Simulation summary

amorphous InGaZnO4 of low density (5.24 g/cm³), O atom (bonded to 2 In and 1 Zn; 3.63 Å from the defect) at interstitial H (charge +1; as a hydroxyl; nearest metals In at 2.6 Å, Zn at 2.7 Å, Zn at 2.7 Å, Zn at 2.7 Å and Ga at 3.3 Å); LAK on r2SCAN geometries (remark: such values missed their lab check; a learned potential made the glass); ¹⁷O NMR quadrupolar coupling parameter C_Q 4.89 MHz